germanium monotelluride (GeTe), sheet
functional: DFT (PBEsol)
electron affinity: 3.46 eV